First-principles data

[harmonic transition-state theory on optB88-vdW//rev-vdW-DF2] the reaction H2* → 2 H* on Mo(110) precovered with 2.3 PhEt per nm², 1.75 nm² cell, PhEt: ethylbenzene (remark: the same calculation in rev-vdW-DF2 missed its lab check on clean surfaces' barriers; it may split as it lands): log10(kf/s⁻¹) at 200 °C = 12.5, log10(kf/s⁻¹) at 300 °C = 12.6, log10(kf/s⁻¹) at 400 °C = 12.7
[r²SCAN ΔSCF on r²SCAN+rVV10 geometries] amorphous InGaZnO4 with 6.9 OH groups/nm², surface O atom (bonded to 2 Ga and Zn, and to In of the adsorbate; 0.5 Å below the adsorbate-free surface's top heavy atom) beside the adsorbed product of the step O-H* + In(acac)3 → O-In(acac)2* + Hacac, 0.86 nm⁻² coverage (remark: its lab check passed, but had no case like this; one small patch, and a learned potential made the glass; the surface is metastable, as it has a lower form; the product may have lower forms): O 1s XPS peak position on a binding-energy scale zeroed at the adsorbate-free surface's vacuum level and calibrated with one measured line = 535.43 eV, O 1s core-level shift with respect to the substrate line = 0.89 eV, initial-state component of the O 1s binding energy shift with respect to the substrate line = 0.56 eV, final-state contribution to the O 1s core-level shift relative to the substrate peak = 0.33 eV
[r2SCAN] In-Ga-O in the amorphous phase (In:Ga at. ratio 3:1), In atom (neighbours O at 2.09, 2.15, 2.17, 2.24 and 2.39 Å; H at 1.82 Å; nearest metal In at 3.20 Å; 1.82 Å from the defect) at interstitial H (charge -1; as H on metal; nearest metals In at 1.8 Å, In at 1.9 Å, Ga at 2.8 Å, Ga at 3.0 Å and Ga at 3.7 Å) (remark: not checked against measurements; a learned potential made the glass; usually not the lowest form at this charge; without the cell's charged background, about 0.2 eV higher per unit of positive charge; with the core hole its sign may differ): In 1s binding energy shift in the initial-state approximation, relative to the In mean in the pristine film = -0.26 eV, initial-state indium 1s core-electron binding energy minus that of the same atom without the defect = -0.44 eV
[RPBE on rescaled r²SCAN geometries] titanium silicide (TiSi2) (space group Fddd), substrate-free layer, 0.62 nm thick, parallel to the (010) plane, slab of 9 atomic planes at 300 K, two silicon-terminated surfaces, each cut 0.72 Å above the next titanium plane, current flow parallel to [10-1], indexed with a shortest and c longest (remark: not checked against measurements): G_ball/W (ΔEF = -0.2 eV) = 3.07 G₀/nm, G_ball/W (ΔEF = -0.1 eV) = 3.43 G₀/nm, G_ball/W (ΔEF = +0.1 eV) = 3.84 G₀/nm, G_ball/W (ΔEF = +0.2 eV) = 3.60 G₀/nm
[PBEsol] Fe-doped polar orthorhombic Hf0.5Zr0.5O2 (Pca2₁) with Fe on 6.25% of cation sites and charge-compensating vacancies on 1.56% of O sites, zero stress, one Hf15Zr15Fe2O63 SQS supercell, coherent switching path through the t-phase (remark: not checked against measurements; the tetragonal structure is distorted): ferroelectric switching barrier = 42.6 meV per formula unit, E_reversed − E_initial (dopants fixed in place) = 6.6 meV per formula unit, switched charge density along c divided by two (Ps) = 50.0 μC cm⁻²
[HSE06 (partly with r²SCAN force constants) + T-matrix and Boltzmann transport] Ge, Bi substitutional (BiGe), 1E20 defects/cc, defect charge +1, free-carrier scattering off (remark: the same calculation in r2SCAN missed its lab check on dopants that give free carriers): lattice thermal conductivity suppression (1 − κL/κL,0) at 300 K = 41 %, added lattice thermal resistivity Δ(1/κL) at 300 K = 10 m K/kW
[ωB97M-V//ωB97X-D3(BJ)] gaseous TaClBr4, name: tetrabromochlorotantalum: energy of the rearranged cation relative to the cation at the neutral geometry = -0.97 eV, E(anion, optimized) − E(anion, neutral geometry) = -0.32 eV
[rev-vdW-DF2] CH2CHC adsorbed on Mo/Si-terminated tetragonal MoSi2(110): shortest C-Si distance (adsorbate C, surface Si) = 1.88 Å, shortest C-Mo distance (adsorbate C, surface Mo) = 2.31 Å, longest intra-adsorbate C-C bond length = 1.43 Å, longest carbon-hydrogen bond length in the adsorbate = 1.10 Å